With r2SCAN+rVV10, we obtain for SrTiO<sub>3</sub> crystallized in a perovskite lattice (R3c film in (110) orientation, strained 0% along both in-plane directions, a ≤ b in the pseudocubic basis) (remark: not checked against measurements; functionals disagree on how polar it is; the cell is polar, so this may be a frozen ferroelectric's response; its symmetry isn't settled; omits the quantum motion that keeps real SrTiO3 non-polar) a formal-charge ionic polarization of 8.7 μC/cm².